Calculated properties

r2SCAN meta-GGA gives BiTeF (R3̄m) a volume of 26.5 Å³ per atom.

r²SCAN+U gives CuAuAl2O4 (P-6m2) a volume of 10.6 Å³ per atom.

r2SCAN meta-GGA gives ScGaAs₂ (Pna2₁) a volume of 23.9 Å³ per atom.

r2SCAN meta-GGA gives CaIn₄Pb₄ (I4/mmm) a volume of 29.0 Å³ per atom.